Within r2SCAN+rVV10 shifted to the HSE06 gap, monoclinic Rb2RuCl2F4 (space group C2/m) is found to have a n (λ = 589 nm, E nearly ⊥ ab) of 1.65, a refractive index at 589 nm in a direction 8° from the a axis of 1.70 and a n(589 nm, E nearly ⊥ ac) of 1.91.
Within r²SCAN, trigonal Ba3Lu2MoO9 (space group P-3m1) is found to have a me* (DOS) of 4.5 m_e, a CB effective density of states at 300 K of 2.4e+20 per cm³, an energy offset of the second conduction band from the first of 0.07 eV, an effective mass of holes of 1.5 m_e, a mh* (DOS) of 2.5 m_e and a Nv at 300 K of 1e+20 per cm³.
tetragonal LaPtAl6 (space group P4/mmm) was studied in r²SCAN, where its reflectance at 450 nm equals 55 %, its reflectance at 550 nm equals 56 %, its reflectance at 633 nm equals 55 % and its reflectance at 650 nm equals 55 %.
orthorhombic Cs2HgCl (space group Cmcm) was studied in r2SCAN+rVV10, where its ε2^inter(0.5 eV) equals 2.5, its ε2^inter(0.75 eV) equals 2.6, its ε2^inter(1 eV) equals 3.9, its ε2^inter(1.25 eV) equals 3.0, its ε2^inter(1.5 eV) equals 3.6 and its ε2^inter(2 eV) equals 2.5.
triclinic KIr(HF2)F4 (space group P1) was studied in r²SCAN, where its avg. Bader vol. (K) equals 20.0 Å³, its avg. Bader vol. (Ir) equals 12.2 Å³, its avg. Bader vol. (H) equals 0.8 Å³ and its avg. Bader vol. (F) equals 14.9 Å³.
Within r²SCAN, cubic Fe3Ir4Al8 (space group Pm-3m) is found to have a largest local spin moment inside an integration sphere of 0.87 Bohr magnetons.
Within r²SCAN, monoclinic Rh6SiB3 (space group P21/m) is found to have a formation enthalpy of -0.4 eV per atom.
Within r²SCAN, rhombohedral Hf2FeCo3 (space group R-3m) is found to have a ħω_p of 3.28 eV, a r.m.s. Fermi speed of 3.20 ×10⁵ m/s, a ρ0 × λ of 16.9 ×10⁻¹⁶ Ω m², a lowest Drude plasma frequency of 3.20 eV, a largest principal plasma frequency of 3.43 eV and a resistivity–mean free path product along the best axis of 15.1 ×10⁻¹⁶ Ω m².